Crystal & Case & Method & Remark & in-plane IR intensity per cell (x + y) [km/mol] \\
\hline
amorphous SiO2 with a surface OH density of 4.1 nm⁻² & band of the bend of OH bonded to Si (the highest in wavenumber of 3 such; one mode per cell) at the reacting site before the step O-H* + SiMe2(NMe2)2 → O-SiMe(NMe2)2* + CH4, supercell cross-section 1.5 nm² & PBEsol & not checked against measurements; one small patch, and a learned potential made the glass; rough, from few k-points & 200 \\